Calculated properties

When La3MgO (space group Pm-3m, #221) is calculated with DFT-PBEsol, the cell volume per atom is 25.7 Å^3/atom.